We ran r²SCAN on recoil-free γ-ray resonance absorption by iridium-193 in monoclinic Li$_{4}$IrTcO$_{6}$ [#5] and found that its QS(Ir) is -4.15 mm/s, its iridium electric field gradient (V$_{zz}$) is -26.7 ×10²¹ V/m² and its Ir-site field-gradient asymmetry parameter is 0.22.
We ran r²SCAN on the 193Ir Mössbauer spectrum of IrAgZn4 [C2/m] and found that its QS(Ir) is 2.63 mm/s, its iridium electric field gradient (V$_{zz}$) is 15.0 ×10²¹ V/m² and its Ir-site field-gradient asymmetry parameter is 0.93.